According to one-shot HSE06 on r2SCAN+rVV10 orbitals and geometries, a freestanding (100)-oriented antipolar Pbca Hf0.5Zr0.5O2 thin film with a thickness of 6 cation layers (indexed on a 10.0 × 5.2 × 5.1 Å cell, Hf and Zr in alternate planes, with 3 H2O taken up on each face per 27 Å² cell) (remark: not checked against measurements) has an E − E_ref (ref.: bulk monoclinic P21/c with isolated H2O at 0 K) of -29.5 meV per cation.